Simulation summary

formula	case	functional	remark	energy barrier from the path's initial state [eV]	TS energy relative to isolated reactants [eV]
α-cristobalite SiO2(101) surface with 4.9 single silanol groups/nm²	reaction In-O-H* + GaMe3 → In-O-GaMe2* + CH4 (next cycle's ligand exchange; following O-H* + InMe3 → O-InMe2* + CH4 and then O-InMe2* + H2O → O-InMe(OH)* + CH4 and then O-InMe(OH)* + H2O → O-In(OH)2* + CH4; the grafted In is bonded to one O and one OH of the surface), 1.63 nm² supercell	RPBE//r2SCAN+rVV10	r2SCAN+rVV10 missed its lab check on barriers; a barrierless path may exist; a higher saddle may lie on the way; the saddle covers only a later part of the step; the starting surface has a lower form	1.76	0.55